Calculated properties

Crystal	Space group	System	Method	Remark	Ionization energy [eV]
orthorhombic Mo2SeTe3	Pmn21, No. 31	sheet, 1 layer	vdW-DF-C09	doubtful	4.85
monoclinic WMoTe4	Cm, No. 8	sheet, 1 layer	HSE06 hybrid DFT	-	5.09